Simulation summary

According to r2SCAN+rVV10, the reaction O-H* + MoO2Cl2 → O-MoO2Cl* + HCl at a full inhibitor layer of butyltrihydroxysilane (bound by Si(nBu)(OH)3 + H* → SiC4H11O2* + H2O; 2.8 per nm²) on amorphous SiO2 with 4.1 OH/nm² (simulation cell cross-section 1.45 nm²) (remark: not checked against measurements; an unconfirmed saddle; one patch of a glass that a learned potential made; the slab has a lower form) has a transition-state energy (relative to the separated reactants) of 0.25 eV and an activation barrier (from the adsorbed state) of 1.31 eV.